| crystal | symmetry | measured | theory | E<sub>form</sub> [eV per atom] |
|---|---|---|---|---|
| Bi<sub>4</sub>O<sub>3</sub>(BO<sub>3</sub>)<sub>2</sub> | P2<sub>1</sub>/c | - | r2SCAN0 | -1.71 |
| Pd3P2S8 | P-3m1 | - | DFT-r2SCAN | -0.40 |
| CuSO4 | Pnma | formation enthalpy = -184.36 kcal/mol (chalcocyanite) | optB88-vdW | -1.14 |
| Sr<sub>3</sub>Cu<sub>2</sub>Sc<sub>2</sub>O<sub>5</sub>S<sub>2</sub> | I4/mmm | - | vdW-DF-cx | -2.56 |
| CaCl2-type calcium dibromide | Pnnm | formation enthalpy = -675 kJ/mol (298 K) | revTPSS | -2.13 |
| t-sodium tetrathiophosphate | - | - | rev-vdW-DF2 | -0.94 |
| half-Heusler LiCdP | F-43m | - | vdW-DF3-opt2 | -0.48 |
| Cs<sub>2</sub>Ba<sub>3</sub>(P<sub>2</sub>O<sub>7</sub>)<sub>2</sub> | P2<sub>1</sub>2<sub>1</sub>2<sub>1</sub> | - | DFT (LDA) | -2.94 |